Simulation summary

diamond (carbon), beryllium substitutional (Be_C) by DD-RSH-CAM -> highest stable charge 1 e, lowest stable charge -2 e
HfZrO4 (hafnium zirconate) (P-1), germanium substitutional on zirconium (Ge_Zr), chemically ordered alloy by r²SCAN with HSE06 band edges (remark: the carriers may be the host's own; a charge may not be stable) -> highest stable charge 2 e
diamond-cubic Ge (Fd-3m), interstitial C by DD-RSH-CAM (remark: a lower state may be missing; this method missed its lab check) -> highest stable charge 1 e, lowest stable charge -1 e
trigonal Te (P3121), interstitial N by DD-RSH-CAM (remark: a lower state may be missing; this method missed its lab check) -> highest stable charge 0.00 e, lowest stable charge -1 e
beta-trisilicon tetranitride (P63/m), sulfur substitutional on nitrogen (S_N), substitutional on Wyckoff letter c (multiplicity 2), silicon coordination number 3, mean neighbour distance 1.73 Å by DD-RSH-CAM (remark: this method missed its lab check) -> highest stable charge 1 e, lowest stable charge -1 e
Al7InN8 (Cm), cobalt substitutional on indium (Co_In), chemically ordered alloy by r²SCAN with HSE06 band edges (remark: a further charge may be stable; this method missed its lab check) -> highest stable charge 2 e, lowest stable charge -1 e
β-carborundum, barium substitutional on silicon (Ba_Si) by HSE06 hybrid DFT -> highest stable charge 2 e, lowest stable charge -1 e
ZnInGaO4 (IGZO) (R3m), cadmium substitutional on indium (Cd_In) by HSE06 hybrid DFT (remark: not checked against measurements) -> highest stable charge 1 e, lowest stable charge -1 e
YAG (yttrium aluminium garnet), germanium substitutional on yttrium (Ge_Y) by r²SCAN with HSE06 band edges (remark: a further charge may be stable; this method missed its lab check) -> highest stable charge 1 e, lowest stable charge -1 e
alpha-quartz germanium(IV) oxide (P3121), indium substitutional on germanium (In_Ge) by HSE06 hybrid DFT (remark: a further charge may be stable; not checked against measurements) -> highest stable charge 3 e, lowest stable charge -1 e
anatase titanium(IV) oxide (I41/amd), ruthenium interstitial (Ru_i) by r²SCAN with HSE06 band edges (remark: a lower state may be missing; a further charge may be stable) -> highest stable charge 6 e, lowest stable charge 0.00 e
BN (boron nitride) (F-43m), magnesium interstitial (Mg_i) by r²SCAN with HSE06 band edges (remark: a further charge may be stable; a lower state may be missing) -> highest stable charge 2 e, lowest stable charge 0.00 e
AlAs4In3 (P-43m), germanium substitutional on indium (Ge_In), chemically ordered alloy by HSE06 hybrid DFT (remark: this method missed its lab check) -> highest stable charge 1 e, lowest stable charge 0.00 e
zinc-blende aluminium arsenide (F-43m), tungsten substitutional on aluminum (W_Al) by DD-RSH-CAM -> highest stable charge 1 e, lowest stable charge -1 e
cubic zinc monoselenide, germanium substitutional on selenium (Ge_Se) by DD-RSH-CAM (remark: a further charge may be stable) -> highest stable charge 2 e, lowest stable charge -2 e
zinc-blende InAs (F-43m), interstitial C by DD-RSH-CAM (remark: a lower state may be missing; a further charge may be stable; this method missed its lab check) -> highest stable charge 1 e, lowest stable charge 0.00 e